Simulation summary

Q: What does r²SCAN+rVV10 give for the reaction Ta(NMe2)5 → Ta(NMe2)4* + NMe2* (Ta(NMe2)5 = pentakis(dimethylamido)tantalum) at a full inhibitor layer of butanethiol (bound by BuSH → C4H9* + S* + ½ H2; 2.7 per nm²) on clean tungsten (110) surface (supercell area of 1.48 nm²) (remark: an unconfirmed saddle; the inhibitors move aside, over an unknown barrier)?
A: The reacting Ta-N distance at the transition state is 3.01 Å and the reacting N-W distance at the transition state is 2.34 Å.

Task: estimate the r²SCAN+rVV10 result for the reaction Ta(NMe2)5 → Ta(NMe2)4* + NMe2* (Ta(NMe2)5 = pentakis(dimethylamido)tantalum) at a full inhibitor layer of bis(dimethylamino)dimethylsilane (bound by SiMe2(NMe2)2 → SiC6H17N2* + ½ H2; 1.9 per nm²), less one molecule per cell, on clean ruthenium (0001) surface (supercell area of 1.57 nm²) (remark: an unconfirmed saddle; the inhibitors move aside, over an unknown barrier).
Answer: reacting Ta-N distance at the transition state 3.05 Å, reacting Ta-Ru distance at the transition state 2.68 Å and reacting N-Ru distance at the transition state 2.08 Å